Computed values

1. Ga4Se3S in Cm, Cm-ordered, unlike-pair fraction 50%: r2SCAN+D3(BJ) ΔE relative to the Cm ordered structure (39% unlike pairs) -1.630 meV atom⁻¹